We ran r2SCAN on TlPtHfLi in F-43m and found that its D_calc is 14.09 g cm⁻³, its mean nearest-neighbor separation is 2.818 Å, its unit-cell edge length a is 6.509 Å and its average of the 8 shortest interatomic distances from the Tl site is 2.818 Å.
We ran r2SCAN on Ni4W in I4/m and found that its D_calc is 12.24 g cm⁻³, its mean nearest-neighbor separation is 2.509 Å, its unit-cell edge length a is 5.684 Å, its cell length c is 3.514 Å and its average of the 12 shortest interatomic distances from the W site is 2.526 Å. When it is measured, a = 5.73, c = 3.553 Å (tetragonal b.c., ordered, X-ray diffraction).
We ran r2SCAN on ordered FeAl1.5Ga0.5 in C2 and found that its D_calc is 5.784 g cm⁻³, its mean nearest-neighbor separation is 2.483 Å, its unit-cell edge length a is 4.584 Å, its b-axis length is 7.735 Å, its cell length c is 4.819 Å and its lattice angle β of the conventional cell is 118.1 degrees.
We ran r2SCAN on CdMgRb2As2 in P-4m2 and found that its D_calc is 4.354 g cm⁻³, its mean nearest-neighbor separation is 3.025 Å, its unit-cell edge length a is 4.605 Å, its cell length c is 8.226 Å and its average of the 13 shortest interatomic distances from the Rb site is 3.765 Å.
We ran PBEsol on AuNi3Fe2 in P4/mmm and found that its D_calc is 11.30 g cm⁻³, its mean nearest-neighbor separation is 2.480 Å, its unit-cell edge length a is 2.593 Å, its cell length c is 10.60 Å and its average of the 12 shortest interatomic distances from the Au site is 2.672 Å.
When MgCaRb2As2 in P-4m2 is calculated with r2SCAN, the D_calc is 3.362 g cm⁻³, the mean nearest-neighbor separation is 3.111 Å, the unit-cell edge length a is 4.860 Å, the cell length c is 8.054 Å and the average of the 4 shortest interatomic distances from the As site is 2.858 Å.
We ran r2SCAN on Zn3InAlSe5S in R3 and found that its D_calc is 4.795 g cm⁻³, its mean nearest-neighbor separation is 2.411 Å, its unit-cell edge length a is 6.875 Å, its cell length c is 19.41 Å, its mean interatomic distance between selenium and its 3 nearest neighbouring atoms is 2.472 Å and its mean interatomic distance between sulfur and its 3 nearest neighbouring atoms is 2.399 Å.
When VMg4PAs6 in Cm is calculated with r2SCAN, the D_calc is 3.520 g cm⁻³, the mean nearest-neighbor separation is 2.401 Å, the unit-cell edge length a is 7.165 Å, the b-axis length is 12.29 Å, the cell length c is 6.735 Å and the lattice angle β of the conventional cell is 90.74 degrees.
When BeSrBaAs2 in Cmc2_1 is calculated with PBEsol, the D_calc is 4.590 g cm⁻³, the mean nearest-neighbor separation is 2.630 Å, the unit-cell edge length a is 4.102 Å, the b-axis length is 15.98 Å, the cell length c is 8.474 Å and the average of the 4 shortest interatomic distances from the Be site is 2.532 Å.
We ran r2SCAN on GaSiP in R3m and found that its D_calc is 3.533 g cm⁻³, its mean nearest-neighbor separation is 2.325 Å, its unit-cell edge length a is 3.839 Å, its cell length c is 28.45 Å and its average of the 4 shortest interatomic distances from the Ga site is 2.372 Å.
We ran r2SCAN on MgPdPtZr in F-43m and found that its D_calc is 10.04 g cm⁻³, its mean nearest-neighbor separation is 2.819 Å, its unit-cell edge length a is 6.511 Å and its average of the 8 shortest interatomic distances from the Mg site is 2.819 Å.
When ZnCuYLa in F-43m is calculated with r2SCAN, the D_calc is 6.248 g cm⁻³, the mean nearest-neighbor separation is 3.134 Å, the unit-cell edge length a is 7.238 Å and the average of the 8 shortest interatomic distances from the Cu site is 3.134 Å.
We ran r2SCAN on Al3Ru4Ta in P4/mmm and found that its D_calc is 9.956 g cm⁻³, its mean nearest-neighbor separation is 2.613 Å, its unit-cell edge length a is 4.286 Å, its cell length c is 6.048 Å and its average of the 8 shortest interatomic distances from the Ta site is 2.643 Å.
We ran r2SCAN on NbWSi in Pmmn and found that its D_calc is 10.72 g cm⁻³, its mean nearest-neighbor separation is 2.587 Å, its unit-cell edge length a is 3.280 Å, its b-axis length is 4.151 Å, its cell length c is 6.937 Å and its average of the 7 shortest interatomic distances from the Nb site is 2.730 Å.
We ran r2SCAN on BaBr3 in P-1 and found that its D_calc is 3.858 g cm⁻³, its mean nearest-neighbor separation is 2.946 Å, its unit-cell edge length a is 6.124 Å, its b-axis length is 6.573 Å, its cell length c is 9.106 Å and its average of the 7 shortest interatomic distances from the Ba site is 3.327 Å.
We ran r2SCAN on AlCoRhZr in F-43m (remark: not the ground state) and found that its D_calc is 7.779 g cm⁻³, its mean nearest-neighbor separation is 2.688 Å, its unit-cell edge length a is 6.207 Å and its average of the 8 shortest interatomic distances from the Rh site is 2.688 Å.
When NiAuMg2 in P4/mmm is calculated with r2SCAN, the D_calc is 8.083 g cm⁻³, the mean nearest-neighbor separation is 2.737 Å, the unit-cell edge length a is 4.281 Å, the cell length c is 3.411 Å and the average of the 14 shortest interatomic distances from the Au site is 2.916 Å.
We ran r2SCAN on Zn2Ir in Fm-3m (remark: doubtful: two programs disagree under PBEsol) and found that its D_calc is 10.80 g cm⁻³.
When AgZrHfMg in P4mm is calculated with r2SCAN, the D_calc is 7.956 g cm⁻³, the mean nearest-neighbor separation is 2.943 Å, the unit-cell edge length a is 3.193 Å, the cell length c is 8.228 Å and the average of the 8 shortest interatomic distances from the Ag site is 2.920 Å.
When CsCl3 in R-3m is calculated with r2SCAN, the D_calc is 3.071 g cm⁻³, the mean nearest-neighbor separation is 2.598 Å, the unit-cell edge length a is 6.222 Å, the cell length c is 11.57 Å and the first-shell ⟨d⟩ at the Cl site is 2.303 Å.
When GaCuC4P2N2 in Cmm2 is calculated with r2SCAN, the D_calc is 1.889 g cm⁻³, the mean nearest-neighbor separation is 1.464 Å, the unit-cell edge length a is 8.277 Å, the b-axis length is 9.572 Å, the cell length c is 6.019 Å and the average N nearest-neighbor distance is 1.153 Å.
We ran PBEsol on Zn2SbTe in Amm2 and found that its D_calc is 7.088 g cm⁻³, its mean nearest-neighbor separation is 2.726 Å, its unit-cell edge length a is 4.945 Å, its b-axis length is 5.443 Å, its cell length c is 6.617 Å and its average of the 7 shortest interatomic distances from the Zn site is 2.798 Å.
We ran r2SCAN on CuAg2PS4 in I-4 and found that its D_calc is 4.568 g cm⁻³, its mean nearest-neighbor separation is 2.222 Å, its unit-cell edge length a is 5.645 Å, its cell length c is 10.01 Å and its average of the 4 shortest interatomic distances from the P site is 2.072 Å.
We ran r2SCAN on MoW2Ti2Ta in Amm2 and found that its D_calc is 12.54 g cm⁻³, its mean nearest-neighbor separation is 2.734 Å, its unit-cell edge length a is 3.185 Å, its b-axis length is 4.508 Å, its cell length c is 13.65 Å and its first-shell ⟨d⟩ at the Ti site is 2.890 Å.
When GaAlNSb in P-4m2 is calculated with r2SCAN, the D_calc is 5.229 g cm⁻³, the mean nearest-neighbor separation is 2.162 Å, the unit-cell edge length a is 3.278 Å, the cell length c is 13.74 Å and the average of the 4 shortest interatomic distances from the Sb site is 2.886 Å.
When PdFe8 in I4/mmm is calculated with r2SCAN, the D_calc is 8.370 g cm⁻³, the mean nearest-neighbor separation is 2.464 Å, the unit-cell edge length a is 8.709 Å, the cell length c is 2.894 Å and the average of the 12 shortest interatomic distances from the Fe site is 2.628 Å.
We ran HSE06 on ordered Sc0.75Al0.25N in Pm-3m ((001)-plane biaxial strain: +3%) and found that its D_calc is 4.043 g cm⁻³, its mean nearest-neighbor separation is 2.168 Å, its smallest first-neighbour distance of nitrogen is 2.168 Å, its longest N bond length in the first coordination shell is 2.271 Å and its strain along the (001) plane normal is -1.688 %.
We ran PBEsol on ZnMn2Sc3 in P4/mmm and found that its D_calc is 5.175 g cm⁻³, its mean nearest-neighbor separation is 2.760 Å, its unit-cell edge length a is 3.156 Å, its cell length c is 9.990 Å and its average of the 8 shortest interatomic distances from the Mn site is 2.737 Å.
We ran r2SCAN on MgRbAsCl6 in P312 and found that its D_calc is 2.447 g cm⁻³, its mean nearest-neighbor separation is 2.594 Å, its unit-cell edge length a is 6.498 Å, its cell length c is 7.374 Å and its average of the 6 shortest interatomic distances from the As site is 2.510 Å.
When SnMo2CGe2 in I-4m2 is calculated with PBEsol, the D_calc is 6.830 g cm⁻³, the mean nearest-neighbor separation is 2.283 Å, the unit-cell edge length a is 3.331 Å, the cell length c is 20.51 Å and the average of the 2 shortest interatomic distances from the Mo site is 1.950 Å.
We ran r2SCAN+rVV10 on Ga2S2Te in R3m and found that its D_calc is 5.135 g cm⁻³, its mean nearest-neighbor separation is 2.510 Å, its unit-cell edge length a is 3.617 Å, its cell length c is 28.36 Å and its average of the 6 shortest interatomic distances from the Ga site is 2.592 Å.
When Rb2Li3I5 in C2/m is calculated with PBEsol, the D_calc is 3.910 g cm⁻³, the mean nearest-neighbor separation is 2.934 Å, the unit-cell edge length a is 15.82 Å, the b-axis length is 4.588 Å, the cell length c is 10.80 Å and the lattice angle β of the conventional cell is 116.4 degrees.